DFT results

[r2SCAN+rVV10] single Al atom on suspended single-layer 1T-PtS2 with one V_S in the top face (remark: this method missed its lab check; a lower state that displaces an atom of the sheet isn't counted): binding energy (at its deepest site, against the free atom, positive if bound) = 4.17 eV, energy relative to bulk Al (at its deepest site) = -0.43 eV, energy relative to an adatom on the pristine sheet (at its deepest site) = -2.33 eV
[RPBE on rev-vdW-DF2 geometries] isolated Li atom on substrate-free 1H-NbS2 single layer with a through-thickness S divacancy, one S atom missing from each face at the same lateral site (remark: the same calculation in r2SCAN+rVV10 missed its lab check; a lower state that displaces an atom of the sheet isn't counted; a site away from the opening is lower): binding energy (at its deepest site, against the free atom, positive if bound) = 3.29 eV, energy relative to an adatom on the pristine sheet (at its deepest site) = 0.14 eV